Formula; Symmetry; Case; Theory; Remark; Result; measured
MgCoGe; P4/nmm; +0.75% biaxial strain in the (001) plane; PET-OMAD-S (machine-learned potential); -; cell volume per atom 15 A^3/atom; -
KAuSe2; P4/mbm, #127; biaxial ε∥ = -2%, (100) plane; LDA; -; theoretical Eg^dir 1.009 eV; -
CaLaCuGa; F-43m, #216; -; r2SCAN; -; lowest zone-centre optic mode frequency (negative when imaginary) 66.92 1/cm; -
CsRbNa2S2; P4mm, #99; -; PBEsol+D4; -; Debye temperature derived from elastic moduli 211.0 K; -
SrH2PbO2BrCl; Cm; -; HSE06; -; theoretical band-gap energy 4.4 eV; -
LiYPdSn; F-43m, #216; -; BEEF-vdW; -; bulk modulus 78 GPa; -
PbB2GeO6; R-3; on the lattice of CaB2GeO6; B3LYP; -; theoretical Eg^dir 6.210 eV; -
Ge3Si2C; I-4m2, #119; -; PBEsol+D3(BJ); -; density of states within about 0.2 eV of the Fermi energy 0.048 states/eV per atom; -
SrPtH2; R-3m, #166; -; PET-MAD-S 1.6 (machine-learned potential); -; bulk modulus 48 GPa; -
CoPt7Ge2; Cm, #8; -; r2SCAN+rVV10; -; "electron spin polarization in an energy window around EF -8.30 %; largest atomic spin magnetic moment 2.109 μB"; -
ScGa4AlAs6; P3m1; -; PBEsol; doubtful: the cell is unstable against strain in DFT; "C11 111.4 GPa; C12 47.49 GPa; C13 37.40 GPa; C33 134.8 GPa; C44 -18.95 GPa"; -
MgZn3S4; R3m, #160; keeping the MgZn3Se4 lattice; r2SCAN; without LO-TO splitting; maximum zone-center phonon frequency (no LO-TO splitting) 327 1/cm; -
Ca2SrHf2O7; I4/mmm, #139; -; BEEF-vdW; -; theoretical band-gap energy 3.7 eV; -
NbVF6; I4/mmm; +1.5% biaxial strain in the (001) plane; PBEsol; -; theoretical band-gap energy 0.0 eV; -
SrPt3Zn2; P6/mmm, #191; -; PBEsol; without LO-TO splitting; maximum zone-center phonon frequency (no LO-TO splitting) 259 1/cm; -
TiIr2Al; I4/mmm, #139; -; PET-OMat-S (machine-learned potential); -; formation energy from the elements -1.0 eV per atom; -
MgLa2YN; P4/mmm; -; PBEsol; -; "crystallographic density Dx 5.577 g cm⁻³; mean distance to the closest neighbouring atom 2.626 Å; lattice constant a 5.154 Å; lattice parameter c 4.540 Å; Y-site bond length averaged over the 12 nearest neighbours 3.504 Å"; -
ZnSnS3; R-3; -; LDA; -; cell volume per atom 20 A^3/atom; -
Zn2Sn2S3Se; Cm, #8; -; WC; doubtful: it includes the strain energy of another functional's geometry; formation energy from the elements -0.5 eV per atom; -
SnC; P4_2/mnm, #136; -0.5% uniaxial deformation along [001]; r2SCAN+D3(BJ)-ATM; without LO-TO splitting; maximum zone-center phonon frequency (no LO-TO splitting) 705 1/cm; -
ZnSc2In; Pmmm; -; MS-B86bl; -; formation energy from the elements -0.5 eV per atom; -
Li7TaO6; R3, #146; +2.4% strain along [0001], no Poisson relaxation; HSE06; -; theoretical Eg^dir 6.269 eV; -
K2SO4; I4/mmm, #139; -; LDA; doubtful: it includes the strain energy of another functional's geometry; formation energy from the elements -1.4 eV per atom; K2SO4 (orthorhombic, Pnma): formation enthalpy = -1438 kJ/mol
MgCdPd3Si; R3m, #160; -; PBEsol; -; "C33 268.2 GPa; C44 49.44 GPa; Voigt-Reuss-Hill Poisson ratio ν_VRH 0.316; aggregate compressional wave velocity VP 5.108 km/s; transverse acoustic velocity vT in polycrystalline form 2.650 km/s; Debye temperature derived from elastic moduli 351.3 K"; -
TaMoN2; Cmc2_1, #36; -; LAK; -; density of states within about 0.2 eV of the Fermi energy 0.444 states/eV per atom; -
YScV2O8; I-4, #82; biaxial ε∥ = +1.5%, (001) plane; PBEsol; -; "lowest zone-centre optic mode frequency (negative when imaginary) 156.7 1/cm; average high-frequency dielectric constant 5.600; n∞ (orientational average) 2.366; double refraction (ne − no) -0.133"; -
SnSi2Ge3; P3m1, #156; -; MS-B86bl; -; cell volume per atom 24 A^3/atom; -
AuIn3As2Te2; P-4m2, #115; +6.75% shear deformation between [110] and [001]; LDA; -; "ΔE vs. the undeformed cell 11.31 meV atom⁻¹; shearing stress 1.749 GPa"; -
CsKPdSi2; P-6m2, #187; -; rev-vdW-DF2; -; lowest zone-centre optic mode frequency (negative when imaginary) 16.44 1/cm; -
AlLa2Y; P4/mmm, #123; -; PBEsol; -; formation energy from the elements -0.1 eV per atom; -
L12 Fe3Ga; -; +4.5% shear deformation between [001] and [110]; r2SCAN+SOC; -; net magnetic moment μ 1.8 μ_B/atom; -
ZrAuHg4; P6/mmm, #191; -; r2SCAN; without LO-TO splitting; maximum zone-center phonon frequency (no LO-TO splitting) 131 1/cm; -